1. indium monotelluride (I4/mcm), P-for-Te substitution (P$_\text{Te}$), biaxial ε$_{∥}$ = +1% on (001), doping level 1/16: GGA-PBE (remark: doubtful: it includes the strain energy of another functional's geometry) energy of substitution 1.03 eV